Formula, Space group, Case, Method, Work function [eV]
ThGe2 (100), "Cmmm, orthorhombic", -, r²SCAN, 3.94
Ga3Zn2Tb2 (100), "Cmcm, orthorhombic", -, r²SCAN, 3.73
CaCu5-type Fe5Y (20-21), -, -, r²SCAN, 3.68
YCa (0001), "R-3m, rhombohedral", -, r²SCAN, 3.36
Zr2GeN (21-30), "P63/mmc, hexagonal", -, r²SCAN, 3.27
CdAg5Mg4 (105), "P4/mmm, tetragonal", -, r²SCAN, 4.15
TiS (11-22), "P-6m2, hexagonal", -, r²SCAN, 3.07
ZrCuGa2, P4/mmm, (212) surface, r²SCAN, 4.20
Ir2Nb2Ca (103), "I4/mmm, tetragonal", -, r2SCAN+rVV10, 3.49
Ga4Mn3 (010), "C2/m, monoclinic", -, r²SCAN, 4.40
Ti6CN2, P42/mnm, (110) surface, r²SCAN, 3.55
CaPdCu, Imma, (211) surface, r²SCAN, 3.19